Simulation summary

[r²SCAN+rVV10, with faces that a learned potential relaxed and DFT didn't] Cu2Ge2Se3 (I213): 5 nm particle formation energy from slabs optimized with a machine learning potential rather than DFT = -0.033 eV per atom